Simulation summary

Calculations on MgPd4Zn2Ga [P4/mmm, #123] with PBEsol (remark: doubtful: it relaxed to a cell whose proportions differ from the given one's by over 8%) yield a DOS within ~0.4 eV of E_F of 0.297 states/eV per atom.
With r²SCAN, we obtain for CdSe [P42/mnm] (+3% biaxial strain in the (100) plane) a calculated band gap E_g of 1.01 eV. Experiment gives unstrained CdSe (wurtzite, P63mc) a band gap of 1.75 eV (300 K).
With EAM (force field), we obtain for FeCo3Pd3 [Imm2, #44] a bulk modulus of 182 GPa.
Calculations on Ni3B2 [Immm, #71] with MS-PBEl yield a DOS within ~0.2 eV of E_F of 0.358 states/eV per atom.
Calculations on CsTlHg2Sb2 [P-3m1, #164] with PBEsol (remark: without LO-TO splitting) yield a highest phonon wavenumber at q = 0 (without LO–TO splitting) of 133 cm⁻¹.
With r²SCAN, we obtain for Cu3TaS3Te [R3m] a V/N of 22.1 Å³ per atom.
Calculations on FeCo2Ni2Pt [Amm2, #38] (Amm2 order with 71% unlike pairs) with r²SCAN yield a V/N of 11.8 Å³ per atom.
With TASK, we obtain for Pd2PtHg2O8 [C2/m, #12] a calculated band gap E_g of 1.14 eV.
Calculations on Cu9NTe3 [Pm-3m] with PBEsol yield a calculated band gap E_g of 0.00 eV.
Calculations on Pd6AuIn2 [C2/m, #12] with PBEsol yield a V/N of 15.9 Å³ per atom.
With r²SCAN, we obtain for Ir8Ni [I4/mmm, #139] (+2% biaxial strain in the (110) plane) an ε_zz (z normal to the (110) plane) of -1.756 %.
Calculations on ordered Ge0.9Sn0.1 [I-4, #82] (+0.8% biaxial strain in the (001) plane) with PBEsol yield a DOS within ~0.2 eV of E_F of 0.020 states/eV per atom, an elastic strain energy of 1.017 meV per atom and a mean in-plane stress σ_∥ (positive = tensile) of 0.889 GPa.
Calculations on HfTiP [P-62m, #189] (+1% uniaxial strain along [11-20], other dimensions held) with PBEsol+SOC yield a DOS within ~0.2 eV of E_F of 0.918 states/eV per atom.
With rVV10, we obtain for C8H7NO2 [P21] a wavenumber of the lowest-lying optical phonon at the Brillouin zone centre (negative if imaginary) of 38.81 cm⁻¹.
Calculations on Mo6AgSe8 [R-3, #148] with PBEsol+DMFT yield a calculated band gap E_g of 0.00 eV. In experiments on Mo6AgSe8 (R-3), the band gap is 0 eV (Chevrel phase, a metal, no gap).
Calculations on Nb2VPt [P4_2/mmc, #131] (no spin) with PBEsol yield a lattice parameter along the a axis of 5.042 angstrom, a lattice parameter c of 4.990 angstrom, a density of 11.30 g/cm^3 and a ⟨d_NN⟩ of 2.572 angstrom.